Computed values

| crystal | symmetry | system | theory | remark | result |
|---|---|---|---|---|---|
| RuFeIr6 | P4/mmm | osmium substituting for iron, 1 in every 4 substituted | PBEsol | - | substitutional energy 0.10 eV |
| ScPd2Ni | P4/mmm | neutral palladium-on-nickel antisite, periodic cell with 32 atoms | HSE06 | doubtful: the cells may be in different spin or electronic states, so their differences needn't come from the stated change | near-Fermi-level density of states (DOS, window half-width ≈ 0.4 eV) 0.312 states/eV per atom; spin polarisation near the Fermi level -51.94 %; total magnetic moment per cell 4 Bohr magnetons; largest local magnetic moment (spin contribution) 0.944 Bohr magnetons |
| SrPdIn4 | Cmcm | - | LDA | - | formation enthalpy -0.54 eV per atom |
| W2IrRh | - | thin (110)-oriented layer, approximately 8 Å thick, with Ni on the outermost Rh sites | HSE06 | - | WF 4.58 eV |
| V4N2PAs (11-20) | P-6m2 | 4.5 Å thick film | optB88-vdW | - | near-Fermi-level density of states (DOS, window half-width ≈ 0.2 eV) 0.753 states/eV per atom |
| Y2SSe2 (010) | Immm | 11.2 Å thick film | mBEEF | doubtful: it includes the strain energy of another functional's geometry | surface energy σ 0.39 J m⁻² |
| InSbS | C2/m | free-standing 2D crystal, 2-layer | LDA | - | cleaving energy 0.24 J m⁻² |
| CaRuAsF | P4/nmm | (100) surface, 8.1 Å film | vdW-DF | doubtful: it includes the strain energy of another functional's geometry | surface energy σ 1.21 J m⁻² |